cleavage of adsorbed SiClF into adsorbed SiF and one Cl adatom on the Si-terminated (021) face of TiSi2 in the C49 structure (lattice constants ordered a < c < b) by harmonic transition-state theory on rev-vdW-DF2 (remark: this method missed its lab check on barriers) => log10(kf/s⁻¹) at 200 °C 7.2, log10(kf/s⁻¹) at 300 °C 8.1, log10(kf/s⁻¹) at 400 °C 8.8, base-10 logarithm of the per-site reverse rate constant in s⁻¹ at 300 °C and unit coverages 3.1
MoSi2 (space group #139), vacancy-assisted germanium migration, on Si's site, paired with a vacancy of Si by PBEsol on r2SCAN geometries (remark: not checked against measurements; activation energies built on it missed their lab check) => Em in the (001) plane 0.72 eV, Em (3D), upper bound 1.39 eV, E_saddle,max (solute hops) − E_min (solute–vacancy pair) 0.47 eV
ligand-exchange pathway from SiCl(CH3)3 + BH3 to SiH(CH3)3 + BH2Cl in the gas phase by CCSD(T)//ωB97X-D3(BJ) (remark: not checked against measurements) => reaction enthalpy ΔHr (298 K) 14.9 kJ mol⁻¹
bare Mo(110) versus amorphous Si3N4 with 4.3 NH2 and 4.3 NH per nm², initial uptake of Mo(CO)6 after the inhibitor C6H6 (100 Pa; a layer with a one-molecule gap in each cell wherever it stays), precursor at 10 Pa by transition-state theory on rev-vdW-DF2//r2SCAN+rVV10 (no better than guessing on published processes) (remark: this method missed its lab check on sticking probabilities; first steps on ideal surfaces, not a film's selectivity; one patch of a glass that a learned potential made; the slab has a lower form; this approach missed its lab check on selectivity; uptake on Mo(110) may be too high) => log10 of the uptake rate ratio of Mo(110) to Si3N4 at 150 °C 13.2, log10 of the uptake rate ratio of Mo(110) to Si3N4 at 250 °C 11.5, log10 of the uptake rate ratio of Mo(110) to Si3N4 at 350 °C 10.3
monoclinic (P21/c) ZrO2 with Dy on 6.25% of the cation sites and compensating vacancies on 1.56% of the O sites, stress-free, one quasi-random Zr30Dy2O63 cell by r2SCAN (remark: not checked against measurements) => energy relative to the polar orthorhombic Pca2_1 phase -42.0 meV per formula unit
ion-pair production in the gas phase (e + CHFBr → CFBr⁺ + H⁻ + e) by r2SCAN-D4//ωB97X-D3(BJ) (remark: not checked against measurements) => thermochemical threshold at 0 K 12.30 eV
one K atom on free-standing monolayer 1H-MoTe2 with O in place of one Te of the upper face, where it lands from above by r2SCAN+rVV10 (remark: this method missed its lab check) => z (mid-plane of the sheet = 0) 3.60 Å
Mo(HCl)NCl* dissociation to MoNCl* + HCl* on β-Mo2N(001) (Mo/N termination) by RPBE//rev-vdW-DF2 (remark: this method puts whole depositions too far uphill) => reaction energy with each species adsorbed separately 0.01 eV
HfO2(-111) (monoclinic, clean surface), ordered monolayer of the sulfonic acid C10H5F17O3S (R-SO3H → RSO3* + H*, R = 1H,1H,2H,2H-perfluorodecyl, H* on a surface anion), 2.29 molecules per nm², 1 per cell by rev-vdW-DF2 (remark: this kind of calculation missed its lab check) => monolayer thickness (top atom of the uncoated surface to top atom of the molecules, excluding H) 10.7 Å
antiparallel bilayer SnSe2 sliding from AbC AcB to AbC BaC stacking, at +2% biaxial strain, sites lettered from the bottom, anions in capitals by LDA (remark: the same calculation in r2SCAN+rVV10 missed its lab check) => width of a shear domain wall in the Frenkel–Kontorova model 2.37 nm
GaAs, arsenic vacancy next to arsenic-site phosphorus, in the lowest form on its migration path by r2SCAN (remark: a rival form or path lies close; this method missed its lab check) => relaxation volume in charge state +1 with the Fermi level at the valence band maximum -12.4 Å³, relaxation volume ΔV_rel of the +1 charge state, Fermi energy at the conduction band edge 5.3 Å³
InGaZnO4 (amorphous), hydroxyl's O at an O vacancy holding two H (charge +2) by LAK ΔSCF on r2SCAN geometries (remark: a learned potential made the glass; without the cell's charged background, about 0.2 eV higher per unit of positive charge; some sites aren't minima in HSE06; some sites include a lasting rearrangement of the glass) => mean shift in O 1s core-electron binding energy (ΔCEBE) across 15 sites, measured from the oxygen average in the defect-free film 1.55 eV, ΔBE(O 1s) relative to the O mean in the defect-free film (min of 15 sites) 0.61 eV, O 1s core-level shift (CLS) from the mean O 1s BE of the defect-free film, maximum across 15 sites 2.15 eV, O 1s core-level binding energy shift relative to the O average in the defect-free film, averaged over the 4 sites bonded to 1 In and 1 Ga 1.38 eV, O 1s ⟨ΔEb⟩ over the 3 sites with bonds to 1 In, 1 Ga and 1 Zn (zero at the mean O binding energy of the film without defects) 1.75 eV